[r2SCAN] Ga3BNP3 (Amm2), neutral B on the P site (next to 2 B), 32 atoms per supercell (remark: doubtful: the result may have an error that comes from the set-up or the analysis): average displacement of first-nearest-neighbor atoms away from the defect site = -0.119 Å
[HSE06] B1 calcium monoselenide: calculated electronic band gap = 3.04 eV [observed: band gap = 3.85 eV (NaCl structure, 2 K, indirect, X-Gamma)]
[PET-OMat-S (machine-learned potential)] In2AlGaS4 (indium aluminum gallium sulfide) (C2): bulk modulus K = 15 GPa
[r2SCAN] wurtzite-stannite Cu2MnGeS4, neutral S-site vacancy (site 3 of 3), 32 atoms per supercell: net spin magnetisation per cell = 20 μB, largest atomic spin magnetic moment = 4.350 μB
[r2SCAN] UO2F2 (uranium difluoride dioxide) (R-3m), 2D sheet, 1-layer: calculated electronic band gap = 2.81 eV
[PET-MAD-S 1.6 (machine-learned potential)] Y4P2TeSe (C2/m): average volume per atom = 25.1 A^3/atom
[HSE06] Mg2Cd3HgTe6 (magnesium cadmium mercury telluride) (P-4m2): calculated largest eigenvalue gap in the neighborhood of the Fermi level = 1.561 eV, calculated E_gap (HOMO-LUMO) = 1.561 eV
[HSE06] Al8P3As2Sb3 (Cm): calculated largest eigenvalue gap in the neighborhood of the Fermi level = 1.122 eV, calculated E_gap (HOMO-LUMO) = 1.122 eV
[r2SCAN+rVV10] K2LiGaAs2 (potassium lithium gallium arsenide) (Cmce), Pb-for-Ga substitution, site fraction 1/4 (remark: doubtful: the moment doesn't fit the electron count, so bands are partly filled on this k-mesh): net spin magnetisation per cell = 0.875 μB, largest atomic spin magnetic moment = 0.101 μB
[HSE06] Ba2GaSnAs (P21/m) (remark: doubtful: the gap is so narrow that the bands may be inverted): hole effective mass (harmonic mean over directions) = 0.180 m_0
[WC] intermetallic Rh3AuZn4 (Pmmm), Li-for-Zn substitution (next to 4 Au and 4 Rh), site fraction 1/16: DOS near E_F (about ±0.4 eV) = 0.422 states/eV per atom
[optB88-vdW] Zr3S5Te, 2D sheet: calculated largest eigenvalue gap in the neighborhood of the Fermi level = 0.904 eV, calculated E_gap (HOMO-LUMO) = 0.904 eV
[r2SCAN] LaPt6Ge3Si (P-6m2), Ni substituting for Pt (11-fold site), 1 in 18: DOS near E_F (about ±0.4 eV) = 0.386 states/eV per atom
[mBEEF] intermetallic W2Mo5 (I4/mmm), neutral W on the Mo site (next to 8 W), 35-atom simulation cell, W-rich chemical potentials (remark: doubtful: it includes the strain energy of another functional's geometry): energy of formation = 0.02 eV
[HSE06] Sn2SSe (R3m): calculated largest eigenvalue gap in the neighborhood of the Fermi level = 0.543 eV, calculated E_gap (HOMO-LUMO) = 0.543 eV
[HSE06] intermetallic SrZn2 (P6/mmm) (remark: doubtful: it includes the strain energy of another functional's geometry): E_form = -0.19 eV/atom